{"compound": "Ca2H2BrI", "space_group": "P4mm", "method": "r2SCAN meta-GGA", "formation energy [eV atom⁻¹]": -1.5}
{"compound": "HfTiIn", "space_group": "P4/nmm, No. 129", "method": "r2SCAN meta-GGA", "formation energy [eV atom⁻¹]": 0.0}